DFT results

Ni8GeSi7 (space group Cm), +0.8% biaxial strain in the (001) plane
functional: PBEsol
near-Fermi-level density of states (DOS, window half-width ≈ 0.4 eV): 0.291 states/eV per atom
average in-plane normal stress (+ tensile, − compressive): 1.852 GPa